Calculated properties

Formula, Space group, Method, Result
CaMgAl, Pmmn, r2SCAN meta-GGA, "optical dielectric constant (real part, 633 nm) -17; imaginary permittivity ε″ at 633 nm 16"
LiPtIn2, Fm-3m, r2SCAN meta-GGA, elastic tensor component C11 118 GPa; elastic tensor component C12 91.6 GPa; elastic tensor component C44 61.0 GPa